| crystal | system | method | remark | highest temperature of the ALD window (scanned from 50 to 400 °C) [°C] |
|---|---|---|---|---|
| Rh growth on Rh(211) by thermal ALD with sequential exposures to Rh(hexafluoroacetylacetonate)(CO)2 and NH3 | doses: 10 Pa for 2 s then 100 Pa for 10 s, with 5 s purges, hfac: hexafluoroacetylacetonate | a mean-field microkinetic model on r²SCAN+rVV10//rev-vdW-DF2 (worse than guessing on published processes) | this model missed its lab check; every site acts as a step edge in the model; the precursor already loosens a ligand as it lands; the model has no sink for the precursor's carbon, so any that stays limits growth; no sign that the precursor is stable; the slab's lower magnetic state isn't used | 400 |